Q: What does HSE06 on r²SCAN+rVV10 geometries give for tetragonal (P42/nmc) HfO2 with Al on 12.5% of the cation sites and compensating vacancies on 3.12% of the O sites, with the dopants filling adjacent cation planes in turn, normal to the polar phase's a axis (stress-free, Hf28Al4O62 cell) (remark: the same calculation in r2SCAN+rVV10 missed its lab check; the tetragonal cell is distorted, and is tetragonal only on average)?
A: The total energy relative to the ferroelectric orthorhombic phase (Pca21) is 13.9 meV per formula unit.

Q: What does scalar-relativistic PBE0 give for the Ca–Kr pair (neutral atoms, isolated) (state: lowest found, energy reference: free atoms) (remark: not checked against measurements)?
A: The E_int at R = 3.25 Å is 0.200 eV, the E_int at R = 3.5 Å is 0.116 eV, the E_int at R = 3.75 Å is 0.062 eV and the E_int at R = 4 Å is 0.029 eV.

Task: estimate the RPBE//rev-vdW-DF2 result for *WCl2 → *WCl + *Cl on t-WSi2(112) (tetragonal phase, Si-terminated) (remark: the top lies below the separated reactants or products).
Answer: E_a from the adsorbed reactant -0.03 eV

Q: What does r²SCAN+rVV10 give for a free-standing (001) slab of polar orthorhombic (Pca21) Hf0.5Zr0.5O2 with 6 cation layers (polar axis c, Hf and Zr in alternate planes, 1×2 cell, with 2 × (OH⁻ added on the positive face and H⁺ added on the negative face), doped with 2 N for O and 1 O vacancy per 53 Å² cell, dopants in the middle layers) (remark: not checked against measurements; includes the doped film's leaving its phase; sensitive to the arrangement of H; its sign can depend on which middle layer the dopants took)?
A: The vacuum-level step change ΔΔE_vac (doped minus undoped, positive minus negative side of the polarisation) is -1.82 eV.

Q: What does rev-vdW-DF2 give for the transition state for diffusion of C into the Mo(110) surface (1.8 C atoms/nm², between its most stable site on the surface and that up to 2.15 Å deep)?
A: The C local-mode frequency, lower of two normal to the migration path, host frozen is 518 cm⁻¹ and the upper transverse-mode frequency of carbon in the rigid-lattice approximation is 634 cm⁻¹.

Q: What does r²SCAN+rVV10 give for initially clean, siloxane-terminated α-quartz SiO2(0001) with 3.5 O/nm² replaced by Cl (2 Cl per O) (simulation cell with a 1.44 nm² cross-section parallel to the surface) (remark: a rebuilt layer, which a real surface needn't reach)?
A: The Q_Bader (mean) of added Cl bound to 1 Si is -0.78 e and the mean bonded Cl-Si interatomic distance, added Cl attached to 1 Si is 2.019 Å.

Task: estimate the PBEsol + non-self-consistent spin-orbit coupling on rescaled r²SCAN geometries result for a freestanding [100]-oriented nanowire, 0.46 nm in diameter, of dimolybdenum nitride in No. 141 (6 atoms per unit cell, composition Mo4N2) (remark: run without spin, though it may be magnetic).
Answer: DOS at E_F 1.23 states/(eV atom)

Q: What does TASK give for an O vacancy with added S near the interface of amorphous SiO2 on amorphous InGaZnO4 (model 2) (2.3 Å into the amorphous InGaZnO4 from interface 1) (remark: one site in one model; one charge is only metastable; the glass itself may hold the carrier; the same calculation in HSE06 missed its lab check)?
A: The thermodynamic transition level ε(+1/0) relative to the valence band maximum of amorphous InGaZnO4 is -0.61 eV.

Q: What does LC-ωPBE + transition-state theory with a kT/h prefactor give for •Si≡(Ge,O,Si) dangling bond near the interface of the HfO2/SiO2/Si0.5Ge0.5(001) stack with the Si0.5Ge0.5 strained to Si (0.7 Å into the Si0.5Ge0.5 from interface 1, the upper (001) face of Si0.5Ge0.5 against SiO2, total charge 0, reaction: Si• + H2O → Si-OH + H) (remark: one path at one site in one model; the molecule starts bonded to another atom; the released atom ends up bonded, not free; not checked against measurements)?
A: The lg(k_f/s⁻¹), ZPE-corrected, at 125 °C is -16.9 and the lg(k_f/s⁻¹), ZPE-corrected, at 400 °C is -4.5.

Q: What does r²SCAN+rVV10 give for SiMe2Cl2 adsorbed on bare NiAl(110) (coverage 1.08 per nm², reacted: split into SiC2H6Cl (on Al and Ni) and Cl (on Al and Ni), 1 Si-Cl bond opened) (remark: this method missed its lab check; other products may be lower)?
A: The reaction energy for chemisorption from the gas, with reaction at the surface (negative = exothermic) is -1.19 eV.

Q: What does rev-vdW-DF2//r²SCAN+rVV10 give for Mo(NtBu)2(NMe2)2 adsorbed on Si(100)-(2×1), with one H on each dimer atom (coverage 0.42 per nm², intact) (remark: not checked against measurements)?
A: The adsorption energy (negative if bound) is -0.63 eV.

Q: What does RPA@PBEsol//r²SCAN+rVV10 give for HNMe2 adsorbed on TiN(111), with a full layer of NH in the places of the next N (not dissociated, surface concentration 1.08E14 cm-2) (remark: not checked against measurements; an idealized termination)?
A: The adsorption energy (negative if bound) is -0.32 eV.

Task: estimate the optB88-vdW//rev-vdW-DF2 result for the reaction between adsorbed cyclo[C(C(C)(CH3))CHCC(C)CHCH] and adsorbed O that yields adsorbed cyclo[C(C(C)(CH2))CHCC(C)CHCH] and OH on Ru(10-11) (remark: the same calculation in rev-vdW-DF2 missed its lab check).
Answer: activation energy relative to the separately adsorbed reactants 1.66 eV

Task: estimate the r²SCAN+rVV10 result for a lone Mo ad-atom on Cu(111) (remark: this method missed its lab check on metal adatoms).
Answer: E_ad, free-atom reference (negative for exothermic adsorption) -2.536 eV

Task: estimate the r²SCAN+rVV10 result for TiCl4 adsorbed on InP(100)-(2×2), ending in P dimers with one H each (coverage 0.72 per nm², intact) (remark: not checked against measurements).
Answer: adsorption energy (negative if bound) -1.06 eV

Q: What does RPBE at r²SCAN's lattice give for C_O–S_O in baddeleyite-type hafnia (charge -2, at a 4-fold site of O and a 3-fold site of O, C1 symmetry, local vibrational mode: the only one) (remark: its lab check passed, but had no case like this; may lie within the host's longitudinal optical band)?
A: The ν_harm is 870 cm⁻¹.

Q: What does LAK + defect scattering theory give for off-center H on Ni's site in NiSi in Pnma (remark: not checked against measurements)?
A: The average residual resistivity per at.% over crystal directions, dilute limit is 14.9 μΩ cm per at.%.

Q: What does r²SCAN+rVV10 give for W(110) with adsorbed TiCl4 and no other surface species or termination layer (not dissociated, surface concentration 0.88E14 cm-2) (remark: at best metastable, as a reacted form is lower in r2SCAN+rVV10)?
A: The total Bader charge summed over the adsorbate atoms, net of nuclear charge is -1.04 e and the ΔΦ is -0.33 eV.

Task: estimate the rev-vdW-DF2//r²SCAN+rVV10 result for MoO2Cl2 adsorbed on a full inhibitor layer of (dimethylamino)trimethylsilane (bound by SiMe3(NMe2) + H* → SiC3H9* + C2H7N; 2.7 per nm²) on OH-terminated a-MoO3 (4.1 OH/nm²) as a model for molybdenum native oxide (cell footprint 1.46 nm²) (remark: not checked against measurements; a surface atom is drawn up, over an unknown barrier; one patch of a glass that a learned potential made).
Answer: adsorption energy of the intact molecule, negative when bound -0.28 eV

Q: What does PBEsol on HSE06 geometries give for the point defect N_O in alpha-quartz germania in No. 152 (charge 0, spin 1/2, about C1 symmetry, nucleus: N with 2 Ge at 1.82 to 1.83 Å, part of the defect and with the most spin)?
A: The isotropic part of the nitrogen-14 hyperfine tensor is 18.9 MHz, the b(¹⁴N) in A∥ = a + 2b is 38.7 MHz and the net spin within the atom's Voronoi cell is 0.868 electrons.

Q: What does r²SCAN give for a Ga atom (bonded to 4 O; 3.74 Å from the defect) at interstitial H (charge -1; as H on metal; nearest metals Zn at 1.6 Å, Zn at 1.8 Å, In at 2.7 Å, Zn at 3.2 Å and Zn at 3.6 Å) in a-InGaZnO4 (cooling rate 270 K/ps) (remark: not checked against measurements; a learned potential made the glass; the structure isn't a minimum in HSE06; usually not the lowest form at this charge; without the cell's charged background, about 0.2 eV higher per unit of positive charge; with the core hole its sign may differ)?
A: The initial-state chemical shift of the Ga 1s binding energy from its mean in the defect-free film is -0.05 eV and the initial-state gallium 1s core-electron binding energy minus that of the same atom without the defect is -0.04 eV.

Task: estimate the GGA-PBEsol result for diffusion of the Al vacancy along the coincidence interface of Al-terminated θ-CuAl2(001) with O-terminated α-quartz SiO2(0001) (domain-matched at 3:5 surface unit cells, 15° twist, SiO2 carrying strains of 3.5% and -0.4%) (remark: the same calculation in r2SCAN missed its lab check; an idealized interface; may depend on the cell's width).
Answer: activation energy for migration along [010] 1.13 eV, activation energy for migration along [-100] 1.13 eV, excess migration barrier over bulk for the easiest direction 0.61 eV and migration barrier in the easiest direction minus the bulk's, plus the segregation energy -0.70 eV

Task: estimate the r²SCAN result for an In atom (bonded to 5 O; 3.33 Å from the defect) (the higher in shift of 2 such) at an O vacancy holding one H (charge -1; as H on metal; the missing O was bonded to 2 In, 1 Ga and 1 Zn; nearest metals In at 2.0 Å, Zn at 2.0 Å, Ga at 2.5 Å, In at 2.6 Å and Zn at 3.1 Å) in amorphous In-Ga-Zn-O (In:Ga:Zn = 1:3:6) (remark: not checked against measurements; a learned potential made the glass; the structure isn't a minimum in HSE06; metals trap two of the electrons, and in HSE06 such forms are almost never as stable as charge +1; includes a lasting rearrangement of the glass; without the cell's charged background, about 0.2 eV higher per unit of positive charge; with the core hole its sign may differ).
Answer: initial-state chemical shift of the In 1s binding energy from its mean in the defect-free film -0.01 eV and initial-state indium 1s core-electron binding energy minus that of the same atom without the defect 0.04 eV

Q: What does PBE0-D3(BJ)//ωB97X-D3(BJ) give for the gas-phase dissociative electron attachment e⁻ + InH2(iPr) → InH2 + iPr⁻ (remark: not checked against measurements)?
A: The 0 K thermochemical threshold energy is 2.56 eV.

Q: What does HSE06 on HSE06+D3(BJ) geometries give for an O atom (bonded to 1 H at 0.96 Å and 1 Si at 1.61 Å with an angle of 118°; 1.1 Å into the amorphous SiO2 from the interface) in a stack of non-crystalline SiO2 on top of a single MoS2 monolayer (remark: one small model of the interface)?
A: The q_IAO(O) in the ground state is -0.86 e.

Task: estimate the HISS result for V_O near the a-HfO2/a-InGaZn4O7 interface (z = 2.7 Å into amorphous InGaZn4O7, with z = 0 at interface 1) (remark: one site in one model; one charge is only metastable; the glass itself may hold the carrier; includes a wider rearrangement of the stack; a lower structure may be missing; the same calculation in HSE06 missed its lab check).
Answer: thermodynamic transition level ε(+2/+1) relative to the valence band maximum of amorphous InGaZn4O7 4.22 eV and thermodynamic transition level ε(+2/0) relative to the valence band maximum of amorphous InGaZn4O7 3.50 eV

Task: estimate the ωB97M-V//r²SCAN+rVV10 result for the reaction Hf* + 4 F* + 3 Al(CH3)3(g) → Hf vacancy + HfF(CH3)3(g) + 3 AlF(CH3)2(g) at a top Hf atom (originally bonded to 6 F) on amorphous-phase HfF4 (simulation cell with a 1.39 nm² cross-section parallel to the surface) (remark: r2SCAN+rVV10 missed its lab check on which materials etch; one site of one small amorphous model).
Answer: overall reaction energy per removed atom 3.73 eV

Task: estimate the GGA-PBEsol result for an ordered alloy with manganese at a site fraction x = 1/8 on the aluminum sublattice of aluminum nitride in No. 186 (hexagonal wurtzite, P3m1-symmetric Al7MnN8 cell with no net charge, shear deformation in the (10-10)[-12-10] system, otherwise stress-free).
Answer: shear stress based on instantaneous area at a shear strain γ of 20% 12.8 GPa, shear stress based on instantaneous area at a shear strain γ of 21% 12.7 GPa, shear stress based on instantaneous area at a shear strain γ of 21.9% 12.6 GPa, shear stress based on instantaneous area at a shear strain γ of 22.8% 12.1 GPa and shear stress based on instantaneous area at a shear strain γ of 24.5% 10.1 GPa

Q: What does r²SCAN give for an O atom (bonded to 2 In, 1 Ga and 1 Zn at 1.91 to 2.30 Å) in amorphous In-Ga-Zn-O (In:Ga:Zn = 10:1:1) (undefected host, quenched structure no. 3) (remark: such values missed their lab check; a learned potential made the glass)?
A: The ¹⁷O quadrupolar coupling constant C_Q is 3.83 MHz and the EFG asymmetry parameter η is 0.77.

Q: What does rev-vdW-DF2 give for the reaction NH* → H* + N* on Hf/N-terminated HfN(100) (remark: not checked against measurements; the program warned about an electronic state)?
A: The reaction energy for separately adsorbed reactants and products is 0.97 eV.

Q: What does PBE0-D3(BJ)/SMD//B3LYP-D4 with no outer waters give for the aqueous conversion of [Ti(C5H7O2)(OH)(H2O)3]²⁺ (octahedral, singlet, ligand bound by 2 carbonyl O) to [Ti(C5H7O2)(OH)(H2O)4]²⁺ (pentagonal bipyramidal, singlet, ligand bound by 2 carbonyl O) (balanced by liquid water; ligand, in any protonation state: acetylacetonate) (remark: not checked against measurements)?
A: The standard Gibbs energy change at 25 °C is 31.4 kJ/mol.

Q: What does ωB97M-V//ωB97X-D3(BJ) give for gaseous IrCl3Br (name: bromotrichloroiridium) (remark: a ground state's spin is unsure)?
A: The E(cation//cation) − E(cation//neutral) is -1.08 eV and the E(anion//anion) − E(anion//neutral) is -0.18 eV.